Σ13 (111) twist grain boundary in fcc Ir | RPBE (remark: the same calculation in r2SCAN missed its lab check) | grain boundary energy: 0.828 J m⁻²
the Σ13 (510)[001] symmetric tilt grain boundary in C11b WSi2 | GGA-PBEsol (remark: not checked against measurements) | grain boundary energy: 1.721 J m⁻²
Σ = 3 asymmetrical [1-10] tilt boundary (33-2)/(-1 -1 14) in b.c.c. molybdenum | RPBE (remark: the same calculation in r2SCAN missed its lab check) | grain boundary energy: 1.137 J m⁻²
Σ21 (541)[-111] symmetric tilt grain boundary in bcc W | r²SCAN (remark: this method missed its lab check) | grain boundary energy: 2.556 J m⁻² | interface excess volume per area: 0.22 Å
Σ13(510)[001] STGB in bcc Fe | r²SCAN (remark: this method missed its lab check; r2SCAN probably overstates its magnetism) | grain boundary energy: 1.261 J m⁻² | grain-boundary free volume per unit area: 0.29 Å
the Σ5 (310)[001] symmetric tilt grain boundary in CsCl-type RhAl | r²SCAN (remark: not checked against measurements) | grain boundary energy: 1.503 J m⁻² | interface excess volume per area: 0.47 Å
asymmetric 44.4° grain boundary (1 -11 5)/(-1 -1 1) (Σ21) in fcc Rh | r²SCAN (remark: not checked against measurements) | grain boundary energy: 1.48 J m⁻²
the (110) twin boundary in monoclinic HfO2 | HSE06 (remark: not checked against measurements; a lower structure may exist) | grain boundary energy: 0.519 J m⁻²
Σ = 3 (11-1)/(-1-15) asymmetrical tilt boundary about [1-10] in carbon with the diamond cubic structure | GGA-PBEsol (remark: not checked against measurements; a lower structure may exist; the boundary was relaxed in a higher electronic state) | grain boundary energy: 3.355 J m⁻²
Σ9 (111)/(-1-15)[1-10] asymmetric tilt grain boundary in rock-salt HfN | r²SCAN (remark: not checked against measurements; a lower structure may exist) | grain boundary energy: 1.705 J m⁻² | interface excess volume per area: 0.81 Å
the (120) twin boundary in monoclinic ZrO2 | GGA-PBEsol (remark: not checked against measurements) | grain boundary energy: 1.449 J m⁻²
Σ51(551) symmetric tilt grain boundary with a [1-10] rotation axis in fcc Au | RPBE (remark: the same calculation in r2SCAN missed its lab check; a lower structure may exist) | grain boundary energy: 0.268 J m⁻²
asymmetric 40.5° grain boundary (5 -14 3)/(-5 -13 6) (Σ23) in fluorite CoSi2 | r²SCAN (remark: not checked against measurements; a lower structure may exist; may depend on the cell's size) | grain boundary energy: 1.44 J m⁻²
the Σ9 (114)[1-10] symmetric tilt grain boundary in fcc Ag | r²SCAN (remark: this method missed its lab check; a lower structure may exist; may depend on the cell's size) | grain boundary energy: 0.35 J m⁻² | interface excess volume per area: 0.13 Å
24.7° [110] (-6 6 5)/(-7 7 1) asymmetric tilt grain boundary in CsCl-type NiAl | r²SCAN (remark: not checked against measurements; a lower structure may exist) | grain boundary energy: 1.37 J m⁻²
asymmetric 37° (-1 -1 2 1)/(-1 1 0 0) grain boundary in hcp Ru | r²SCAN (remark: not checked against measurements) | grain boundary energy: 2.28 J m⁻²
(22-41) twin boundary of WC (WC structure) | RPBE (remark: not checked against measurements) | grain boundary energy: 3.840 J m⁻²
(11-26)[1-100] symmetric tilt grain boundary in hcp Ti | RPBE (remark: the same calculation in r2SCAN missed its lab check; a lower structure may exist; may depend on the cell's size) | grain boundary energy: 0.693 J m⁻²
twin boundary in TaN (WC-type, twin plane (30-31)) | r²SCAN (remark: not checked against measurements) | grain boundary energy: 2.506 J m⁻² | interface excess volume per area: 0.67 Å
the Σ99 (771)[1-10] symmetric tilt grain boundary in diamond-cubic Ge | GGA-PBEsol (remark: not checked against measurements; a lower structure may exist; may depend on the cell's size) | grain boundary energy: 0.361 J m⁻²
55.9° [110] (-1 1 11)/(-7 7 5) asymmetric tilt grain boundary in CsCl-type RuAl | r²SCAN (remark: not checked against measurements) | grain boundary energy: 1.7 J m⁻²
(21-34)-twin boundary in A3-structured Os | RPBE (remark: the same calculation in r2SCAN missed its lab check) | grain boundary energy: 2.351 J m⁻²
(11-20)-twin boundary in WC-prototype MoP | GGA-PBEsol (remark: not checked against measurements) | grain boundary energy: 1.074 J m⁻²
Σ33 [1-10](118) symmetrical tilt grain boundary in body-centered cubic niobium | GGA-PBEsol (remark: the same calculation in r2SCAN missed its lab check) | grain boundary energy: 1.052 J m⁻²
θ-CuAl₂ (-10 -3 -1)/(9 4 -3) 54° asymmetric GB | r²SCAN (remark: not checked against measurements) | grain boundary energy: 0.56 J m⁻²
the Σ17 (334)[1-10] symmetric tilt grain boundary in fcc Al | r²SCAN (remark: this method missed its lab check) | grain boundary energy: 0.509 J m⁻² | interface excess volume per area: 0.31 Å
the Σ67 (337)[1-10] symmetric tilt grain boundary in rock-salt TiN | r²SCAN (remark: not checked against measurements) | grain boundary energy: 2.689 J m⁻² | interface excess volume per area: 0.57 Å
Σ25 (430)[001] symmetric tilt grain boundary in rock-salt ZrN | r²SCAN (remark: not checked against measurements; may depend on the cell's size) | grain boundary energy: 1.798 J m⁻² | interface excess volume per area: 0.36 Å
Σ3 (111)[1-10] symmetric tilt grain boundary in CsCl-type IrAl | GGA-PBEsol (remark: not checked against measurements) | grain boundary energy: 1.472 J m⁻²
Σ33(225)[1-10] symmetric tilt GB in fcc Cu | r²SCAN (remark: this method missed its lab check; may depend on the cell's size) | grain boundary energy: 0.593 J m⁻² | grain-boundary free volume per unit area: 0.10 Å
TiO₂ (rutile) (112)[1-10] STGB | r²SCAN (remark: not checked against measurements; may depend on the cell's size) | grain boundary energy: 0.816 J m⁻² | grain-boundary free volume per unit area: 0.18 Å
asymmetric 35.4° grain boundary (1 -4 1)/(-11 -4 5) (Σ27) in fluorite AuAl2 | RPBE (remark: not checked against measurements) | grain boundary energy: 0.86 J m⁻²